Computed values

[r2SCAN+rVV10] Cd₂Sn₂Sb₃P [C2], 121Sb Mössbauer spectroscopy: site-averaged isomer shift δ_IS (rel. to InSb) = -0.13 mm/s